## SrIr2P2 (space group P3221)
r2SCAN+rVV10 results
computed minimum direct energy gap: 0.401 eV